CaZn2Ge2 (space group Fmmm); optB88-vdW; DOS within ~0.4 eV of E_F: 0.286 states/eV per atom
Pt3Se8 (space group No. 148); PBEsol; DOS within ~0.4 eV of E_F: 0.524 states/eV per atom